Q: What does DFT-r2SCAN give for C1 Ga1 Mn1 Ta1 (space group P6₃mc, No. 186)?
A: The Ta 5d projected DOS at the Fermi level (states/eV per Ta atom) is 0.27, the Mn 3d projected DOS at the Fermi level (states/eV per Mn atom) is 0.36, the Ga 4s projected DOS at the Fermi level (states/eV per Ga atom) is 0.011, the Ga 4p projected DOS at the Fermi level (states/eV per Ga atom) is 0.11 and the C 2p projected DOS at the Fermi level (states/eV per C atom) is 0.058.

Q: What does DFT-r2SCAN give for Cu1 Se2 Y3 (space group C2/m, No. 12)?
A: The Y 4d projected DOS at the Fermi level (states/eV per Y atom) is 0.94, the Cu 3d projected DOS at the Fermi level (states/eV per Cu atom) is 0.073 and the Se 4p projected DOS at the Fermi level (states/eV per Se atom) is 0.072.

Q: What does DFT-r2SCAN give for Ca3 Ga3 Pt1 (space group C2/m, No. 12)?
A: The Ca 3d projected DOS at the Fermi level (states/eV per Ca atom) is 0.41, the Pt 5d projected DOS at the Fermi level (states/eV per Pt atom) is 0.23, the Ga 4s projected DOS at the Fermi level (states/eV per Ga atom) is 0.033 and the Ga 4p projected DOS at the Fermi level (states/eV per Ga atom) is 0.81.

Task: estimate the DFT-r2SCAN result for Cu1 Ni14 Sn1 (space group Amm2, No. 38).
Answer: Ni 3d projected DOS at the Fermi level (states/eV per Ni atom) 1.16, Cu 3d projected DOS at the Fermi level (states/eV per Cu atom) 0.14, Sn 5s projected DOS at the Fermi level (states/eV per Sn atom) 0.064 and Sn 5p projected DOS at the Fermi level (states/eV per Sn atom) 0.21

Task: estimate the DFT-r2SCAN result for Pt4 Y1 (space group Imma, No. 74).
Answer: Y 4d projected DOS at the Fermi level (states/eV per Y atom) 0.17 and Pt 5d projected DOS at the Fermi level (states/eV per Pt atom) 0.67

Q: What does DFT-r2SCAN give for In2 Sc1 Y6 (space group C2/m, No. 12)?
A: The Y 4d projected DOS at the Fermi level (states/eV per Y atom) is 0.58, the Sc 3d projected DOS at the Fermi level (states/eV per Sc atom) is 0.63, the In 5s projected DOS at the Fermi level (states/eV per In atom) is 0.012 and the In 5p projected DOS at the Fermi level (states/eV per In atom) is 0.29.

Task: estimate the DFT-r2SCAN result for As1 Bi1 Sc4 Te2 (space group P2/m, No. 10).
Answer: Te 5p projected DOS at the Fermi level (states/eV per Te atom) 0.077

Task: estimate the r²SCAN+U result for CaLaFe2O6 (space group Pmn21).
Answer: Ca 3d projected DOS at the Fermi level (states/eV per Ca atom) 0.005, La 5d projected DOS at the Fermi level (states/eV per La atom) 0.007, La 4f projected DOS at the Fermi level (states/eV per La atom) 0.005, Fe 3d projected DOS at the Fermi level (states/eV per Fe atom) 0.14 and O 2p projected DOS at the Fermi level (states/eV per O atom) 0.15